DFT results

compound, space group, case, theory, remark, DOS within ~0.4 eV of E_F [states/eV per atom]
Ba2Mg4PbSb3, "P-4m2, #115", -, vdW-DF-C09, -, 0.363
beta-AuSe, C2/m, "neutral Se-on-Au antisite (2-fold site), 36-atom cell", PBE+D3(BJ), -, 0.215
TaWCo6, P4/mmm, -, GGA-PBE, -, 0.871
TaNb2AlCN3, Pmm2, -, r²SCAN, -, 0.324
monteponite (CdO), -, "Sb_{Cd} defect, 1 in 16", GGA-PBE, -, 0.057
MoS4Ta, "P-6m2, #187", -, optB88-vdW, -, 0.339
Cd3SeTe2, "C2, #5", "neutral V_{Se} defect, 24-atom cell", r²SCAN, -, 0.009
ordered Ta0.5Nb0.5N, "Amm2, #38", "neutral Nb_{Ta} defect, under +3% of biaxial strain in the (11-20) plane, 32-atom cell", GGA-PBEsol, -, 0.195
CoNi3Si4, "R3, #146", "Al_{Si} defect (next to 1 Co, 6 Ni and 6 Si), 12.5% Al", GGA-PBE, "doubtful: the average over energy may be far from the value at the Fermi level itself, and can even change the other way", 0.332
Hf3MoW2N6, P3, -, r²SCAN, -, 0.165
CHfNNb, "P4/mmm, #123", -, GGA-PBE, -, 0.364
MoAs, P63/mmc, "neutral As interstitial, 32-atom cell", GGA-PBEsol, -, 0.501
As2Nb3P4Ta3, "Cm, #8", -, GGA-PBE, -, 0.242
antifluorite AsRh2, -, "neutral As_{Rh} defect, 24-atom cell", GGA-PBEsol, -, 0.335
Al3Mg, "Cmmm, #65", "neutral V_{Al} defect (next to 10 Al and 2 Mg), 32-atom cell", GGA-PBE, doubtful, 0.371
Co7Ge6Hf4, "Im-3m, #229", "Ti_{Hf} defect, 25% Ti", GGA-PBEsol, -, 0.501